Calculated properties

crystal & space group & system & functional & result & lab value \\
\hline
Th3P4-type Th$_{3}$As$_{4}$ & - & - & r2SCAN & E$_{form}$ -1.56 eV atom⁻¹ & - \\
Pt2Mo-type Ni$_{2}$Mo (031) & - & no spin & r2SCAN & specific surface energy 2.75 J m-2 & - \\
CaGa2O4 & Fd-3m & - & HSE06 & assured HSE06 electron DOS effective mass 0.32 mₑ; smallest vertical energy difference, up to 5 eV, between the electron band and the next band near the conduction band edge in HSE06 2.98 eV & - \\
tetragonal Ag$_{3}$YOBr$_{4}$ & P4/nmm, #129 & - & r2SCAN & elastic shear modulus 14 GPa; elastic modulus (E) 39 GPa & - \\
tetragonal Mn$_{2}$LaNaAs$_{2}$O & P4/nmm, #129 & - & r2SCAN & net spin moment 0.00 Bohr magnetons per atom & - \\
zinc-blende GeSi & - & - & G0W0@r2SCAN & calculated G0W0 band gap to which the spectrum is shifted 1.26 eV; calculated fundamental band gap from G₀W₀ 1.26 eV & Si0.5Ge0.5 (alloy, amorphous): optical gap = 1.43 eV (film, hydrogenated a-Si,Ge:H, about 50 at.% Ge, magnetron sputtered, Tauc plot) \\
orthorhombic zinc metasilicate (ZnSiO$_{3}$) & Pbca, #61 & - & r2SCAN & crystallographic density D$_{x}$ 4.24 g/cc; decomposition energy (negative if stable) 29 meV/atom; cohesive energy per atom 5.39 eV atom⁻¹ & ZnSiO3 (amorphous): density = 3.86 g/cm³ (glass) \\
tetragonal Ga$_{3}$Ni$_{4}$Sc$_{13}$ & P4$_{2}$/nmc, #137 & - & r2SCAN, from the Fermi surface & average plasma frequency 0.88 eV & - \\
triclinic YPSe$_{4}$ (010) & P$\bar{1}$, #2 & - & r2SCAN+rVV10 & specific surface energy 0.25 J m-2 & - \\
trigonal V$_{3}$Hf$_{4}$C$_{3}$Cl$_{7}$F & P3m1, #156 & - & r2SCAN & C* value in CIELAB colour space 4; CIELAB lightness 47; a* -1; colour coordinate b* 4; smallest principal value of ħω_p 0.00 eV; ratio of the second-largest to the largest principal plasma energy 0.98 & - \\
monoclinic diphosphorus trisulfide (P$_{2}$S$_{3}$) & P2/c, #13 & - & r2SCAN+rVV10 & bulk modulus B 20 GPa & - \\
rhombohedral Rh$_{3}$Ti$_{4}$ & R$\bar{3}$, #148 & - & r2SCAN & calculated E$_{g}$ 0.00 eV & - \\